First-principles data

DFT-r2SCAN run on SiC [F-43m], 90° Shockley partial, Burgers vector 1/6⟨112⟩, line along ⟨110⟩, glide plane (111), core structure: glide set, with the double-period reconstruction, dipole array with cores 15 Å apart (remark: not checked against measurements) finished: smallest bond angle in the silicon-core dislocation structure = 94 deg, largest bond angle in the Si core = 134 deg, (ΔV/V_bulk)_min of the atomic Voronoi cells at the Si core = -5.2 %, upper limit of the per-atom Voronoi volume change with respect to the perfect crystal, Si core = 13.9 %